First-principles data

1. Ba3Ca2Si2N6 in C2/c, electrons: r²SCAN + spin-orbit coupling Seebeck coefficient at 300 K (doping 1e+21 per cm³) -24 μV/K
2. Li2B6O9F2 in Cc, conduction electrons: r²SCAN + spin-orbit coupling Seebeck coefficient at 300 K (doping 1e+21 per cm³) -13 μV/K
3. Aurivillius-phase Nb2Bi2BaO9, conduction electrons: HSE06 + spin-orbit coupling Seebeck coefficient at 300 K (doping 1e+18 per cm³) -507 μV/K, Seebeck coefficient at 300 K (doping 1e+19 per cm³) -313 μV/K, Seebeck coefficient at 300 K (doping 1e+20 per cm³) -152 μV/K, Seebeck coefficient at 300 K (doping 1e+21 per cm³) -45 μV/K
4. SnScSe3 in Cmc2_1, p-type conduction: r²SCAN + spin-orbit coupling (remark: The undoped crystal's own electrons and holes change the coefficient by 10 μV/K or more up to 10²¹ per cm³ at 300 K, up to 10²¹ at 600 K and up to 10²¹ at 900 K, and the second set's often at heavier doping and lower temperature too. Those values, of which some even have their sign reversed, hang on the overlap, and on giving electrons and holes the same relaxation time. r2SCAN can close a real gap. HSE06 gives these bands no gap) Seebeck coefficient at 300 K (doping 1e+20 per cm³) 2 μV/K
5. MgLaBaSbO6 in F-43m, conduction electrons: HSE06 + spin-orbit coupling Seebeck coefficient at 300 K (doping 1e+20 per cm³) -123 μV/K, Seebeck coefficient at 300 K (doping 1e+21 per cm³) -35 μV/K
6. Ba5In4Te4S7 in Imm2, holes: HSE06 + spin-orbit coupling Seebeck coefficient at 300 K (doping 1e+18 per cm³) 464 μV/K, Seebeck coefficient at 300 K (doping 1e+19 per cm³) 266 μV/K, Seebeck coefficient at 300 K (doping 1e+20 per cm³) 84 μV/K, Seebeck coefficient at 300 K (doping 1e+21 per cm³) 22 μV/K
7. Cu2S in P43212, holes: HSE06 + spin-orbit coupling Seebeck coefficient at 300 K (doping 1e+18 per cm³) 718 μV/K, Seebeck coefficient at 300 K (doping 1e+19 per cm³) 519 μV/K, Seebeck coefficient at 300 K (doping 1e+20 per cm³) 324 μV/K, Seebeck coefficient at 300 K (doping 1e+21 per cm³) 144 μV/K
8. SnBa2S4 in P2_1/c, conduction electrons: r²SCAN + spin-orbit coupling Seebeck coefficient at 300 K (doping 1e+21 per cm³) -35 μV/K
9. TiRhAs in F-43m, electrons: HSE06 + spin-orbit coupling Seebeck coefficient at 300 K (doping 1e+18 per cm³) -559 μV/K, Seebeck coefficient at 300 K (doping 1e+19 per cm³) -364 μV/K, Seebeck coefficient at 300 K (doping 1e+20 per cm³) -194 μV/K, Seebeck coefficient at 300 K (doping 1e+21 per cm³) -124 μV/K
10. Sn5Se7 in C2/m, conduction electrons: HSE06 + spin-orbit coupling Seebeck coefficient at 300 K (doping 1e+18 per cm³) -6 μV/K, Seebeck coefficient at 300 K (doping 1e+19 per cm³) -7 μV/K
11. Sn2MgO3 in Pnma, p-type conduction: HSE06 + spin-orbit coupling Seebeck coefficient at 300 K (doping 1e+21 per cm³) 22 μV/K
12. Bi10O24Se3 in C2, conduction electrons: r²SCAN + spin-orbit coupling Seebeck coefficient at 300 K (doping 1e+21 per cm³) -16 μV/K
13. RbLuS2O8 in P2/c, conduction electrons: HSE06 + spin-orbit coupling Seebeck coefficient at 300 K (doping 1e+20 per cm³) -79 μV/K
14. V2ZnO2F8 in P-1, p-type conduction: HSE06 + spin-orbit coupling (remark: The holes are so heavy that they may hop rather than move in bands, which the calculation assumes) Seebeck coefficient at 300 K (doping 1e+18 per cm³) 815 μV/K, Seebeck coefficient at 300 K (doping 1e+19 per cm³) 617 μV/K, Seebeck coefficient at 300 K (doping 1e+20 per cm³) 418 μV/K, Seebeck coefficient at 300 K (doping 1e+21 per cm³) 222 μV/K
15. LuLaO3 in R-3c, conduction electrons: HSE06 + spin-orbit coupling Seebeck coefficient at 300 K (doping 1e+18 per cm³) -424 μV/K, Seebeck coefficient at 300 K (doping 1e+19 per cm³) -232 μV/K, Seebeck coefficient at 300 K (doping 1e+20 per cm³) -89 μV/K, Seebeck coefficient at 300 K (doping 1e+21 per cm³) -62 μV/K
16. Cs2MgFeC6N6 in Fm-3m, conduction electrons: HSE06 + spin-orbit coupling Seebeck coefficient at 300 K (doping 1e+18 per cm³) -640 μV/K, Seebeck coefficient at 300 K (doping 1e+19 per cm³) -442 μV/K, Seebeck coefficient at 300 K (doping 1e+20 per cm³) -251 μV/K, Seebeck coefficient at 300 K (doping 1e+21 per cm³) -101 μV/K
17. Sn2Mg3Ba in C2/m, p-type conduction: r²SCAN + spin-orbit coupling (remark: The undoped crystal's own electrons and holes change the coefficient by 10 μV/K or more up to 10²¹ per cm³ at 300 K, up to 10²¹ at 600 K and up to 10²¹ at 900 K, and the second set's often at heavier doping and lower temperature too. Those values hang on the overlap, and on giving electrons and holes the same relaxation time. r2SCAN can close a real gap. HSE06 gives these bands no gap) Seebeck coefficient at 300 K (doping 1e+18 per cm³) 13 μV/K, Seebeck coefficient at 300 K (doping 1e+19 per cm³) 13 μV/K
18. Ag5YBa2S6 in C2/m, conduction electrons: HSE06 + spin-orbit coupling Seebeck coefficient at 300 K (doping 1e+21 per cm³) -17 μV/K
19. Ca3W2N6 in I4/mmm, holes: r²SCAN + spin-orbit coupling (remark: The undoped crystal's own electrons and holes change the coefficient by 10 μV/K or more up to 10²¹ per cm³ at 300 K, up to 10²¹ at 600 K and up to 10²¹ at 900 K, and the second set's often at heavier doping and lower temperature too. Those values hang on the overlap, and on giving electrons and holes the same relaxation time. r2SCAN can close a real gap. HSE06 gives these bands no gap) Seebeck coefficient at 300 K (doping 1e+20 per cm³) 4 μV/K
20. Cu3K3P2 in R-3m, p-type conduction: HSE06 + spin-orbit coupling Seebeck coefficient at 300 K (doping 1e+18 per cm³) 661 μV/K, Seebeck coefficient at 300 K (doping 1e+19 per cm³) 463 μV/K, Seebeck coefficient at 300 K (doping 1e+20 per cm³) 270 μV/K, Seebeck coefficient at 300 K (doping 1e+21 per cm³) 108 μV/K
21. 10H-SiC in P3m1, conduction electrons: r²SCAN + spin-orbit coupling Seebeck coefficient at 300 K (doping 1e+18 per cm³) -507 μV/K, Seebeck coefficient at 300 K (doping 1e+19 per cm³) -311 μV/K, Seebeck coefficient at 300 K (doping 1e+20 per cm³) -130 μV/K, Seebeck coefficient at 300 K (doping 1e+21 per cm³) -27 μV/K
22. SnRb2As2 in Ibam, p-type conduction: HSE06 + spin-orbit coupling Seebeck coefficient at 300 K (doping 1e+18 per cm³) 539 μV/K, Seebeck coefficient at 300 K (doping 1e+19 per cm³) 343 μV/K, Seebeck coefficient at 300 K (doping 1e+20 per cm³) 165 μV/K, Seebeck coefficient at 300 K (doping 1e+21 per cm³) 68 μV/K
23. NiTaB2 in Pnma, p-type conduction: r²SCAN + spin-orbit coupling (remark: The undoped crystal's own electrons and holes change the coefficient by 10 μV/K or more up to 10²¹ per cm³ at 300 K, up to 10²¹ at 600 K and up to 10²¹ at 900 K, and the second set's often at heavier doping and lower temperature too. Those values hang on the overlap, and on giving electrons and holes the same relaxation time. r2SCAN can close a real gap. HSE06 gives these bands no gap) Seebeck coefficient at 300 K (doping 1e+18 per cm³) 2 μV/K, Seebeck coefficient at 300 K (doping 1e+19 per cm³) 2 μV/K, Seebeck coefficient at 300 K (doping 1e+21 per cm³) 3 μV/K
24. Pt2In2O7 in Fd-3m, electrons: HSE06 + spin-orbit coupling Seebeck coefficient at 300 K (doping 1e+20 per cm³) -51 μV/K, Seebeck coefficient at 300 K (doping 1e+21 per cm³) -83 μV/K
25. Al3Ru4B2 in P4/mmm, conduction electrons: r²SCAN + spin-orbit coupling (remark: The undoped crystal's own electrons and holes change the coefficient by 10 μV/K or more up to 10²¹ per cm³ at 300 K, up to 10²¹ at 600 K and up to 10²¹ at 900 K, and the second set's often at heavier doping and lower temperature too. Those values, of which some even have their sign reversed, hang on the overlap, and on giving electrons and holes the same relaxation time. r2SCAN can close a real gap. HSE06 gives these bands no gap) Seebeck coefficient at 300 K (doping 1e+18 per cm³) 1 μV/K, Seebeck coefficient at 300 K (doping 1e+19 per cm³) 1 μV/K, Seebeck coefficient at 300 K (doping 1e+20 per cm³) 1 μV/K, Seebeck coefficient at 300 K (doping 1e+21 per cm³) 3 μV/K
26. Zn2Sr2As3 in C2/m, conduction electrons: HSE06 + spin-orbit coupling Seebeck coefficient at 300 K (doping 1e+21 per cm³) -8 μV/K
27. HfGeTe in P4/nmm, conduction electrons: r²SCAN + spin-orbit coupling (remark: The undoped crystal's own electrons and holes change the coefficient by 10 μV/K or more up to 10²¹ per cm³ at 300 K, up to 10²¹ at 600 K and up to 10²¹ at 900 K, and the second set's often at heavier doping and lower temperature too. Those values, of which some even have their sign reversed, hang on the overlap, and on giving electrons and holes the same relaxation time. r2SCAN can close a real gap. HSE06 gives these bands no gap) Seebeck coefficient at 300 K (doping 1e+18 per cm³) -3 μV/K, Seebeck coefficient at 300 K (doping 1e+19 per cm³) -3 μV/K
28. PdO2 in Pnnm, holes: HSE06 + spin-orbit coupling Seebeck coefficient at 300 K (doping 1e+18 per cm³) 617 μV/K, Seebeck coefficient at 300 K (doping 1e+19 per cm³) 420 μV/K, Seebeck coefficient at 300 K (doping 1e+20 per cm³) 234 μV/K, Seebeck coefficient at 300 K (doping 1e+21 per cm³) 122 μV/K
29. SnBi4Te7 in P-3m1, p-type conduction: r²SCAN + spin-orbit coupling (remark: The undoped crystal's own electrons and holes change the coefficient by 10 μV/K or more up to 10¹⁹ per cm³ at 300 K, up to 10²⁰ at 600 K and up to 10²⁰ at 900 K, and the second set's often at heavier doping and lower temperature too. Those values, of which some even have their sign reversed, hang on the gap, and on giving electrons and holes the same relaxation time. r2SCAN usually makes a gap too narrow. HSE06 gives these bands a gap of 0.06 eV) Seebeck coefficient at 300 K (doping 1e+21 per cm³) -9 μV/K
30. magnetoplumbite-type Ga12SrO19, p-type conduction: DFT-HSE06 Seebeck coefficient at 300 K (doping 1e+18 per cm³) 638 μV/K, Seebeck coefficient at 300 K (doping 1e+19 per cm³) 440 μV/K, Seebeck coefficient at 300 K (doping 1e+20 per cm³) 252 μV/K, Seebeck coefficient at 300 K (doping 1e+21 per cm³) 125 μV/K
31. scheelite YLiF4, conduction electrons: HSE06 + spin-orbit coupling Seebeck coefficient at 300 K (doping 1e+18 per cm³) -435 μV/K, Seebeck coefficient at 300 K (doping 1e+19 per cm³) -244 μV/K, Seebeck coefficient at 300 K (doping 1e+20 per cm³) -95 μV/K, Seebeck coefficient at 300 K (doping 1e+21 per cm³) -54 μV/K
32. HfIn2S3 in P2_1/m, p-type conduction: r²SCAN + spin-orbit coupling (remark: The undoped crystal's own electrons and holes change the coefficient by 10 μV/K or more up to 10¹⁹ per cm³ at 300 K, up to 10²⁰ at 600 K and up to 10²⁰ at 900 K, and the second set's often at heavier doping and lower temperature too. Those values, of which some even have their sign reversed, hang on the gap, and on giving electrons and holes the same relaxation time. r2SCAN usually makes a gap too narrow. HSE06 gives these bands a gap of 0.11 eV) Seebeck coefficient at 300 K (doping 1e+18 per cm³) 8 μV/K